Within scalar-relativistic CCSD(T), an isolated V⁰–Au⁰ atom pair (lowest electronic state found, head-on collision, by centre-of-mass energy) (remark: not checked against measurements) is found to have a turning-point distance for a collision energy of 1 eV of 1.867 Å, a turning-point distance for a collision energy of 3 eV of 1.771 Å, a turning-point distance for a collision energy of 30 eV of 1.356 Å, a turning-point distance for a collision energy of 100 eV of 1.094 Å, a turning-point distance for a collision energy of 300 eV of 0.866 Å and a turning-point distance for a collision energy of 1000 eV of 0.644 Å.
Within B2GP-PLYP-D3(BJ)//ωB97X-D3(BJ), the gas-phase dissociative ionization e⁻ + nPrCHO → CH2CHO + C2H5⁺ + 2 e⁻ (parent molecule: butanal) (remark: this method's mean absolute error is over its lab check's limit) is found to have a 0 K thermochemical limit for the reaction of 11.50 eV.
Within HSE06 on r2SCAN+rVV10 geometries, (Al, Sc)-codoped Pbcn HfO₂ with 3.12% Al and 3.12% Sc on the cation sublattice and 1.56% compensating vacancies on the O sublattice (stress-free, one quasi-random Hf30AlScO63 cell) (remark: not checked against measurements) is found to have an energy relative to the polar orthorhombic Pca2_1 phase of -3.2 meV per formula unit.
Within PBE0-D3(BJ)//ωB97X-D3(BJ), the gas-phase dissociation SnClBr → SnCl + Br (remark: not checked against measurements) is found to have a bond dissociation energy at 0 K of 3.40 eV.